BaCd2O3 (Pmmn)
functional: r2SCAN
heat of formation: -1.77 eV/atom

BaLaSc2O5 (P4/mmm)
functional: PBE
heat of formation: -3.22 eV/atom

Ti$_3$Co$_4$GeSi$_2$ (P3m1, no. 156)
functional: r2SCAN
heat of formation: -0.64 eV/atom

Li$_2$LuAuCl$_6$ (P-1, no. 2)
functional: r2SCAN
heat of formation: -1.87 eV/atom

TiFeP (Pnma, no. 62)
functional: r²SCAN+rVV10
heat of formation: -1.00 eV/atom

Zn (P-3m1, no. 164)
functional: r2SCAN
heat of formation: 0.01 eV/atom

Mn$_2$FeCl$_6$ (Pnnm, no. 58)
functional: r²SCAN+U+rVV10
heat of formation: -1.48 eV/atom

Tl$_3$SbTeSe$_2$ (Cm, no. 8)
functional: r²SCAN+rVV10
heat of formation: -0.35 eV/atom

KTaSe$_3$ (C222$_1$, no. 20)
functional: HSE06
heat of formation: -1.05 eV/atom

Rb$_2$PuCl$_5$ (Pnma, no. 62)
functional: r²SCAN+rVV10
heat of formation: -2.47 eV/atom

LiTiCo2H6 (Fm-3m)
functional: r2SCAN
heat of formation: -0.21 eV/atom

IrSBr (Pmmn)
functional: optB86b-vdW
heat of formation: -0.33 eV/atom

Co$_5$Be$_4$Si (P4/m, no. 83)
functional: r2SCAN
heat of formation: -0.32 eV/atom

Li$_2$LaTe$_2$ (I4/mmm, no. 139)
functional: PBE
heat of formation: -1.17 eV/atom

Cs$_{13}$Fe$_4$O$_{17}$ (P1, no. 1)
functional: r²SCAN+U
heat of formation: -1.46 eV/atom

CuNiF$_6$ (P2$_1$/c, no. 14)
functional: r²SCAN+U
heat of formation: -1.75 eV/atom

KMnPdF$_5$ (Amm2, no. 38)
functional: r²SCAN+U
heat of formation: -2.40 eV/atom

La$_3$Co$_2$N$_4$ (I4/mmm, no. 139)
functional: r2SCAN
heat of formation: -0.87 eV/atom

Na3PrO3 (P63/mmc)
functional: r2SCAN
heat of formation: -2.00 eV/atom

Tl2CdSnS4 (I-42m)
functional: r2SCAN
heat of formation: -0.58 eV/atom

Bi$_2$Cu$_3$S$_5$ (R-3m, no. 166)
functional: r2SCAN
heat of formation: -0.31 eV/atom

LiLa$_2$FeO$_6$ (R-3, no. 148)
functional: r²SCAN+U
heat of formation: -2.76 eV/atom

PdTl$_6$Pb (I4/m, no. 87)
functional: r2SCAN
heat of formation: -0.03 eV/atom

V$_3$Tc$_2$F$_{15}$ (P1, no. 1)
functional: r²SCAN+U
heat of formation: -2.79 eV/atom